DFT results

Ga₃Al₂Sb₃Bi₂ (R3m)
functional: GGA-PBEsol
formation energy: 0.0 eV per atom

CrRuCN (R3m)
functional: AM05
remark: doubtful: it includes the strain energy of another functional's geometry
formation energy: 0.2 eV per atom

NbSbBr (R3m)
functional: PBE+D3(BJ)
formation energy: -0.4 eV per atom

Ca2Mn3O8 (C2/m)
functional: WC
formation energy: -2.5 eV per atom